Computed values

* an O dangling bond (backed by one Si) near the interface of amorphous SiO2 on monolayer MoS2, 0.5 Å into the amorphous SiO2 from interface 1: HISS (remark: one site in one model; a metastable level in HSE06; includes a wider rearrangement of the stack; the same calculation in HSE06 missed its lab check) CTL (0/-1) referenced to the VBM of single-layer MoS2 0.86 eV